Simulation summary

bare β-Si3N4(0001), reaction AlMe2* → AlMe* + Me* (further dissociation; following AlMe3 → AlMe2* + Me*; the grafted Al is bonded to three N and one Si of the surface), periodic cell with a 1.50 nm² cross section by r2SCAN+rVV10 (remark: a ligand had already left the adsorbed group, unlike in the equation; the starting fragment isn't quite the equation's) → length of the new C-Si bond in the product 1.87 Å